Relaxed structures from a DFT study of the reaction SiH4* + F* → SiH3* + HF* on Si-terminated tetragonal MoSi2(112) precovered with 16.9 F per nm²

They can include metastable forms and reference structures, such as a clean host or a free molecule. Learned potentials proposed many of the starting structures, and made any amorphous part.

A slab (F21Mo24Si60), relaxed in rev-vdW-DF2 with the first 48 atoms held:
105
Lattice="12.8556 0 0 -3.222 9.6417 0 0 0 27.5" pbc="T T F"
Si 3.178 3.18 6
Si 9.606 3.18 6
Si -0.039 6.394 6
Si 6.389 6.394 6
Si 3.172 9.608 6
Si 9.6 9.608 6
Si 5.609 2.397 6.673
Si 12.036 2.397 6.673
Si 2.392 5.611 6.673
Si 8.82 5.611 6.673
Si -0.825 8.825 6.673
Si 5.603 8.825 6.673
Mo 1.581 1.583 7.321
Mo 8.009 1.583 7.321
Mo 4.793 4.797 7.321
Mo 11.22 4.797 7.321
Mo 1.576 8.011 7.321
Mo 8.004 8.011 7.321
Si 3.982 0.769 7.968
Si 10.41 0.769 7.968
Si 0.765 3.983 7.968
Si 7.193 3.983 7.968
Si 3.977 7.197 7.968
Si 10.404 7.197 7.968
Si 3.196 3.199 8.641
Si 9.624 3.199 8.641
Si -0.02 6.413 8.641
Si 6.407 6.413 8.641
Si 3.191 9.627 8.641
Si 9.619 9.627 8.641
Mo 5.597 2.385 9.289
Mo 12.024 2.385 9.289
Mo 2.38 5.599 9.289
Mo 8.808 5.599 9.289
Mo -0.836 8.813 9.289
Mo 5.591 8.813 9.289
Si 1.57 1.571 9.937
Si 7.997 1.571 9.937
Si 4.781 4.785 9.937
Si 11.209 4.785 9.937
Si 1.564 7.999 9.937
Si 7.992 7.999 9.937
Si 4 0.787 10.609
Si 10.428 0.787 10.609
Si 0.784 4.001 10.609
Si 7.212 4.001 10.609
Si 3.995 7.215 10.609
Si 10.423 7.215 10.609
Mo 3.179 3.198 11.215
Mo -0.026 6.409 11.242
Mo 3.17 9.617 11.196
Mo 9.6 9.593 11.238
Mo 9.618 3.166 11.333
Mo 6.397 6.397 11.37
Si 2.364 5.628 11.846
Si 5.569 2.336 12.025
Si 12.073 2.312 12.027
Si 8.812 5.555 12.025
Si -0.857 8.846 11.969
Si 5.487 8.837 12.11
Si -1.596 4.773 12.446
Si 7.955 1.547 12.518
Si 1.632 1.605 12.474
Si 7.996 8.035 12.454
Si 1.627 8.065 12.488
Si 4.713 4.691 12.736
Mo 3.962 0.782 13.116
Mo 0.831 4.03 13.107
Mo 3.874 7.161 13.135
Mo -2.351 7.236 13.203
Mo 10.536 0.791 13.333
Mo 7.247 3.983 13.324
Si -0.128 6.16 13.728
Si 3.142 3.023 13.795
Si 9.398 2.872 13.91
Si 6.456 6.202 13.861
Si 9.077 8.945 14.317
Si 2.697 5.322 14.414
F 5.507 0.518 14.703
F 5.319 6.942 14.832
Si 3.115 8.718 14.896
Si 12.106 1.844 15.044
F -0.076 3.371 15.04
F 0.75 1.097 15.087
F 9.866 6.093 15.063
Si -1.044 8.217 15.094
F -0.174 9.615 15.075
F 10.175 3.708 15.174
Si 8.516 5.118 15.171
F 7.569 6.664 15.225
F 0.409 7.201 15.258
F 7.697 0.034 15.495
Si 9.459 0.352 15.575
Si 6.091 3.455 15.628
F 4.604 2.791 15.776
F 8.996 8.705 15.917
F 2.61 5.308 16.025
F 2.602 8.3 16.344
F 5.8 4.824 16.441
F 6.495 8.743 16.529
F 9.244 1.56 16.593
F 11.767 1.787 16.602
F 6.88 2.504 16.639
F -1.447 8.096 16.619
F 8.498 4.859 16.733
